A C atom (in C8H24N4Ta; bonded to 3 H and N; one of 8 alike) of reacted Ta(NMe2)5 (split into C8H24N4Ta (on O) and C2H6N (on Si)) on dried a-SiO2 with strained, exposed Si atoms and 1.4 free OH groups per nm² (surface coverage 0.69 nm⁻²) was studied in PBEsol ΔSCF on r2SCAN+rVV10 geometries (remark: not checked against measurements; one small patch, and a learned potential made the glass; the surface is metastable, as it has a lower form; other products may be lower), where its C 1s BE shift, ref. C bonded to 3 H and N in gaseous Ta(NMe2)5 equals 0.17 eV.